Calculations on Ag2CdSnTe3S (Cm, #8) with r2SCAN+rVV10 yield a shear modulus of 13 GPa and a modulus of elasticity in tension of 35 GPa.
Calculations on La5In2Bi2 (Cmce, #64) with r²SCAN yield a shear modulus of 21 GPa and a modulus of elasticity in tension of 54 GPa.
Calculations on Ti5Sn2 (C2/m, #12) with r²SCAN yield a shear modulus of 59 GPa and a modulus of elasticity in tension of 151 GPa.
Calculations on Sc4Pt3Ga (R3m, #160) with r²SCAN yield a shear modulus of 34 GPa and a modulus of elasticity in tension of 95 GPa.
With r2SCAN+rVV10, we obtain for Tl2Cd5Se8 (I-4m2, #119) a shear modulus of 14 GPa and a modulus of elasticity in tension of 38 GPa.
With r²SCAN, we obtain for Dy2Ir2Zn (Immm) a shear modulus of 44 GPa and a modulus of elasticity in tension of 119 GPa.
Calculations on Er3HfN4 (Cmmm, #65) with r²SCAN yield a shear modulus of 160 GPa and a modulus of elasticity in tension of 383 GPa.
With r2SCAN+rVV10, we obtain for LaTh2As3 (Immm) a shear modulus of 52 GPa and a modulus of elasticity in tension of 132 GPa.